DFT results

Task: estimate the DFT-r2SCAN result for the barium silver vanadium sulfide BaAg₂VS₄ in I222, no. 23.
Answer: u_rms(V) along a at 298 K 0.137 Å, rms displacement u_rms of V along [010] at T = 298 K 0.111 Å, rms displacement of V along c at 298 K 0.106 Å, u_rms(S) along a at 298 K 0.121 Å, rms displacement u_rms of S along [010] at T = 298 K 0.135 Å and rms displacement of S along c at 298 K 0.136 Å

Q: What does r2SCAN+U give for the magnesium iron ruthenium oxide Mg₂FeRuO₆ in R3, no. 146?
A: The rms displacement of Mg along c at 298 K is 0.073 Å, the u_rms of Mg perpendicular to c at 298 K is 0.069 Å, the rms displacement of Fe along c at 298 K is 0.064 Å, the u_rms of Fe perpendicular to c at 298 K is 0.063 Å, the rms displacement of Ru along c at 298 K is 0.052 Å and the u_rms of Ru perpendicular to c at 298 K is 0.052 Å.